Computed values

When Sn(SO4)F2 (P21/c) is calculated with r2SCAN+rVV10, the E_f is -1.85 eV atom⁻¹.

When the NaCuS2 (100) surface (No. 12) is calculated with r²SCAN, the specific surface energy is 0.33 J m-2.

We ran r²SCAN on Zn2(NH2)F3 (No. 11) and found that its mean atomic volume is 10.7 Å³ per atom.

When C-type yttrium oxide is calculated with r2SCAN+U, the net spin moment is 0.00 μB per atom.

When Ba4PbMo5O10F20 (No. 1) is calculated with r²SCAN, the bulk elastic modulus is 34 GPa.

We ran r²SCAN on the Rh2PtSn (10-11) surface (No. 166) and found that its specific surface energy is 1.40 J m-2.

When MgAs2O6 (C2/c) is calculated with r²SCAN, the E_f is -1.74 eV atom⁻¹.

When Ca3Cd2O5 (No. 71) is calculated with r2SCAN+rVV10, the shear modulus G is 68 GPa and the Young's modulus is 175 GPa.

We ran HSE on calcium hafnate (No. 148) and found that its calculated smallest valence-to-conduction band separation at the same k-point is 6.74 eV and its calculated E_g (with SOC) is 6.66 eV.

We ran HSE on LiBiSe2 (R-3m) and found that its calculated band gap is 1.54 eV.

When AcBO3 (No. 62) is calculated with r²SCAN, the shear modulus G is 47 GPa and the Young's modulus is 123 GPa.

When Fe2Ge (No. 57) is calculated with r²SCAN, the mean atomic volume is 12.7 Å³ per atom.

We ran r²SCAN on ScHfCuAl3 (No. 164) and found that its crystal density is 6.10 g/cc, its energy above the convex hull of competing phases is 7 meV/atom, its cohesive energy is 4.68 eV atom⁻¹ and its DOS(E_F) is 0.45 per eV per atom.

When Cs20As4PoS15F8 (No. 8) is calculated with r²SCAN, the mean atomic volume is 36.8 Å³ per atom.

We ran r²SCAN on Al4Nb3O14 (No. 2) and found that its mean atomic volume is 10.2 Å³ per atom.

We ran r²SCAN on Ag2Ni2AsO6 (No. 12) and found that its crystal density is 6.22 g/cc, its energy above the convex hull of competing phases is 34 meV/atom, its cohesive energy is 4.14 eV atom⁻¹ and its DOS(E_F) is 0.35 per eV per atom.

When the (110) surface of CuHg2GaS4 (I-42m) is calculated with r²SCAN, the specific surface energy is 0.37 J m-2.

We ran r²SCAN on Mg3Pt17Ga4 (I4/mmm) and found that its crystal density is 16.89 g/cc, its energy above the convex hull of competing phases is 35 meV/atom, its cohesive energy is 5.28 eV atom⁻¹ and its DOS(E_F) is 0.68 per eV per atom.

When Cu2ReO5 (No. 2) is calculated with r²SCAN, the mean specific surface energy of the Wulff polyhedron is 0.28 J m-2, the percentage of total facet area from the dominant form in the equilibrium morphology is 26 %, the elongation of the Wulff shape is 1.35, the ECS sphericity is 0.89 and the formation energy at a particle size of 5 nm is -1.170 eV atom⁻¹.

When La3BC2N (No. 63) is calculated with r²SCAN, the net spin moment is 0.00 μB per atom.

When Co2Ni7Si3 (No. 123) is calculated with r²SCAN (remark: the magnetic order is undecided), the net spin moment is 0.00 μB per atom.

When GaAl5Sb4As2 (No. 115) is calculated with r2SCAN+rVV10, the E_f is -0.33 eV atom⁻¹.

When RuCuGe2 (No. 31) is calculated with r²SCAN, the mean atomic volume is 14.7 Å³ per atom.

When Nd2NiGe3 (Imm2) is calculated with r²SCAN, the crystal density is 7.41 g/cc, the energy above the convex hull of competing phases is 49 meV/atom and the DOS(E_F) is 0.48 per eV per atom.